Calculated properties

When tetragonal W4MoRe3 [P-4m2, no. 115] is calculated with DFT-PBE, the formation energy is 0.04 eV per atom.

We ran r2SCAN+rVV10 on orthorhombic Rb4CuO2I2 [Fmmm, no. 69] and found that its density is 3.99 g/cm³, its energy above competing phases is 52 meV/atom and its cohesive energy is 3.16 eV/atom.

When tetragonal K4CrAsP2 [I4/m, no. 87] is calculated with r2SCAN+rVV10, the magnetic moment is 0.25 μB per atom.

We ran DFT-r2SCAN on Sr3Fe2AlO8 [Pmmm] and found that its volume is 12.1 Å³ per atom.

When rock-salt LaBi is calculated with DFT-PBE, the volume is 36.9 Å³ per atom.

We ran DFT-PBE on Ce2ZnAs4 [P-4m2] and found that its largest atomic moment is 0.53 μB, its magnetisation is 0.00 T, its size of the spin polarisation at Fermi level is 0.0 % and its lead of parallel spins over the best other order is -2 meV per magnetic atom.

We ran PET-OMATPES, in a cluster expansion (on structures that the potential relaxed and DFT didn't) on cubic NiRuBe2 [Fm-3m, no. 225] (pair: Ni Ru) and found that its disordering temperature by a cluster expansion is 372 K, its temperature of full disorder by a cluster expansion is 411 K, its share of antisites at 1000 K by a cluster expansion is 50 % and its ordering energy by a cluster expansion is 18 meV per atom.

We ran r2SCAN+rVV10 on monoclinic Li7Pr2C [C2/m, no. 12] (remark: 4f moments left out) and found that its magnetic moment is 0.00 μB per atom.